First-principles data

Calculations on Ba3Sb2 (P-3m1) with DFT-r2SCAN (remark: without LO-TO splitting) yield a highest optical phonon frequency at Γ of 111 cm-1. Calculations on orthorhombic Ba2CuNiGe6 (Amm2) (at p = 2 GPa) with r2SCAN+SOC yield a near-Fermi-level density of states (DOS, window half-width ≈ 0.2 eV) of 0.319 states/eV per atom.